Computed values

When a surface Ti atom (bonded to 7 Si, and to N of the adsorbate; 0.2 Å above the adsorbate-free surface's top heavy atom) beside intact adsorbed SiMe3(NMe2) on bare, unpassivated (001) surface of the C54 polymorph of TiSi2 (coverage 0.64 per nm²) is calculated with RPBE ΔSCF on r2SCAN+rVV10 geometries (remark: its lab check passed, but had no case like this; the thin slab distorts; the surface is metastable, as it has a lower form; a bond of the surface opens), the ΔEB(Ti 2p3/2) relative to the substrate line is 0.72 eV.
When a surface Ti atom (bonded to 5 N, and to N of the adsorbate; 0.1 Å below the adsorbate-free surface's top heavy atom) beside intact adsorbed 1,2,4-triazole on clean TiN(100) slab (coverage 0.86 per nm²) is calculated with PBEsol ΔSCF on r2SCAN+rVV10 geometries (remark: its lab check passed, but had no case like this), the ΔEB(Ti 2p3/2) relative to the substrate line is 0.08 eV.